1. monoclinic zirconia, Mg_Zr–Ta_Zr pair, charge 0, spin 1/2, about C1 symmetry, nucleus: Zr with 7 O at 2.06 to 2.26 Å, 2.26 Å from the atom with the most spin: PBEsol on HSE06 geometries (remark: this charge is never the stable one; the isotropic part is numerically unsure by about 3 MHz; the isotropic part lacks core polarization) isotropic ⁹¹Zr hyperfine coupling a 8.30 MHz